| Crystal | Symmetry | System | Method | Remark | E_surf [J/m²] |
|---|---|---|---|---|---|
| tetragonal Sc4ZrRh5 (110) | P4/mmm, tetragonal | film thickness 9.0 Å | HSE03 | doubtful: it includes the strain energy of another functional's geometry | 1.68 |